Computed values

| Compound | Symmetry | Case | Functional | Result |
|---|---|---|---|---|
| ordered MoS0.5SeTe0.5 | Pm | uniaxial strain ∥ [010]: -3%, transverse dimensions constant | rev-vdW-DF2 | strain energy E_s 11.30 meV/atom; uniaxial stress (tension positive) -5.806 GPa |
| δ-molybdenum mononitride | P63mc | biaxially strained by +2% in the (0001) plane | GGA-PBE | strain energy E_s 13.60 meV/atom; mean in-plane normal stress in the tension-positive convention 10.49 GPa |